Within harmonic transition-state theory on r2SCAN+rVV10//rev-vdW-DF2, the reaction Ir(C2H4)2(acac)* → Ir(CH3C(O)CC(CH3)O)(C2H4)2* + H* on Ir(211) precovered with 1.6 acac per nm² (1.82 nm² cell, acac: acetylacetonate) (remark: the same calculation in rev-vdW-DF2 missed its lab check on clean surfaces' barriers; the layer has a lower arrangement that the search missed; the layer rearranges into a higher form than its reference, and a lower one may exist; the search may have missed a lower arrangement of the layer; may be too fast, as any rise to the separated fragments isn't counted) is found to have a decadic logarithm of the forward rate coefficient in s⁻¹ at 200 °C of 5.5, a decadic logarithm of the forward rate coefficient in s⁻¹ at 300 °C of 6.6, a decadic logarithm of the forward rate coefficient in s⁻¹ at 400 °C of 7.4 and a log10(reaction probability per collision from the gas) at 300 °C, site blocking by the layer ignored of 0.0.

CH3OH* → CH3* + OH* on CH2CHCH2-precovered Rh(111) (3.0 CH2CHCH2/nm²) (simulation cell of 1.01 nm² in the surface plane) was studied in harmonic transition-state theory on RPBE//rev-vdW-DF2 (remark: a lower path, on which other bonds change too, may exist; the reactant is unbound in this method, so this means little), where its decadic logarithm of the forward rate coefficient in s⁻¹ at 200 °C equals -12.7, its decadic logarithm of the forward rate coefficient in s⁻¹ at 300 °C equals -8.5 and its decadic logarithm of the forward rate coefficient in s⁻¹ at 400 °C equals -5.5.